bare (100) face of TiN, TiCl4 adsorbed on a full inhibitor layer of acetic acid (bound by AcOH → C2H3O2* + ½ H2; 5.6 per nm²), less one molecule per cell,, 1.78 nm² periodic slab, gas held at 10 Pa by transition-state theory on optB88-vdW//r²SCAN+rVV10 (remark: not checked against measurements; with estimated vibrations) => log10 of the fractional coverage of physisorbed or chemisorbed intact molecules in equilibrium with the gas at 250 °C, not counting reactions 0.0